Ni(111) (clean surface), ordered monolayer of the alkyne C14H26 (R-C≡CH → RCC* + ½ H2, R = dodecyl), grafting density 3.85 molecules/nm², 1 per simulation cell by BEEF-vdW on rev-vdW-DF2 geometries (remark: not checked against measurements; uncertain by about 0.2 μB) => adsorption-induced change in the spin magnetic moment of the ferromagnetic slab -1.2 μB per molecule
Co(0001) (clean surface), ordered monolayer of the carboxylic acid C12H25NO2 (R-COOH → RCOO* + ½ H2, R = 11-aminoundecyl), grafting density 3.81 molecules/nm², 1 per simulation cell by optB88-vdW on rev-vdW-DF2 geometries (remark: not checked against measurements; uncertain by about 0.2 μB) => adsorption-induced change in the spin magnetic moment of the ferromagnetic slab -0.1 μB per molecule